crystal & space group & system & experimental value & theory & remark & net magnetization [μB per atom] \\
\hline
Pt$_3$CoCu$_6$Al$_2$ & Cm & - & - & HSE06 hybrid DFT & - & 0.17 \\
SrPdFeAl$_5$ & Imm2 & - & - & HLE17 & - & 0.28 \\
Ti$_3$PtO & Pm$\bar{3}$m & - & - & GGA-PBEsol & doubtful & 0.14 \\
Na2AuCoO4 & Pm & at 2 GPa & - & DD-r²SCANH & - & 0.00 \\
Mn$_2$Ga$_2$Si & P$\bar{3}$m1 & spin-polarized, FM & - & GGA-PBEsol & - & 0.70 \\
PuRu$_2$Si$_2$ & Fmmm & (001) biaxial strain, ε$_∥$ = +3.6%, ε$_⊥$ = 0 & - & r2SCAN meta-GGA & not the ground state & 0.00 \\
TiCo$_2$P$_2$ & I4/mmm & in the unit cell of ZrCo$_2$P$_2$ & - & HSE06 hybrid DFT & - & 0.35 \\
TiBi$_2$FeO$_6$ & R$\bar{3}$ & - & - & LAK & - & 0.40 \\
Cu2Sb-type MnAlGe & P4/nmm & - & saturation moment per atom = 0.567 μB (Cu2Sb type) & TM & - & 0.61 \\
MnGeI$_4$ & C2/m & - & - & r²SCAN+rVV10 & - & 0.83 \\
SbNiF$_6$ & R$\bar{3}$ & at 1.5 GPa & - & SCAN & - & 0.13 \\
CoMn & P3m1 & - & - & DFT-LDA & - & 0.53 \\
AgCu$_2$F$_4$ & P$\bar{4}$2m & at 1 GPa & - & vdW-DF-cx & - & 0.13 \\
HfMn2Ni9 & P4/mmm & +1.5% uniaxial strain along [100], other dimensions held & - & r²SCAN+rVV10 & - & 0.95 \\
ZrTa$_2$Fe$_3$ & P4/mmm & (001) biaxial strain, ε$_∥$ = +2.4%, ε$_⊥$ = 0 & - & MN15-L & - & 0.53 \\
Na$_3$CrO$_4$ & I$\bar{4}$2m & - & - & LDA+U & - & 0.12 \\
Ti3Co13 & P-6m2 & at 8 GPa & - & GGA-PBEsol & - & 0.85 \\
CaLaFe4Ge4 & P4/mmm & - & - & HSE06 hybrid DFT & - & 1.20 \\
ScMnCu$_2$ & P4/mmm & - & - & GGA-PBEsol & - & 0.54 \\
Ti$_3$VO$_8$ & Immm & (100) biaxial strain, ε$_∥$ = +1.5%, ε$_⊥$ = 0 & - & GGA-PBEsol & - & 0.08 \\
Ti$_2$VS$_4$Te$_2$ & P3m1 & in the unit cell of W$_2$VS$_4$Te$_2$ & - & r²SCAN+D3(BJ) & - & 0.12 \\
BaVMnP$_2$ & I$\bar{4}$m2 & (001) plane strained biaxially by -1.5% & - & HSE06 hybrid DFT & doubtful & 0.40 \\
Fe$_7$Al$_2$ & P$\bar{3}$m1 & at 10 GPa & - & r2SCAN meta-GGA & - & 1.77 \\
LaTiAl$_2$O$_6$ & P4/mmm & in the unit cell of LaYAl$_2$O$_6$ & - & GGA-PBEsol & - & 0.10 \\